DFT results

With transition-state theory on HSE06-D3(BJ)//r2SCAN+rVV10, we obtain for the reaction O-H* + GeH4 → O-GeH3* + H2 on amorphous SiO2 surface bearing 4.1 OH groups per nm² (at a gas pressure of 10 Pa, in a 1.45 nm² simulation cell) (remark: r2SCAN+rVV10 missed its lab check on sticking probabilities; one patch of a glass that a learned potential made; the adsorbed and transition states count from slightly different forms of the surface; the slab has a lower form) an Arrhenius activation energy referenced to the adsorbed state at 250 °C of 1.77 eV and a log10 of the rate constant from the adsorbed state in s⁻¹ at 250 °C of -5.8.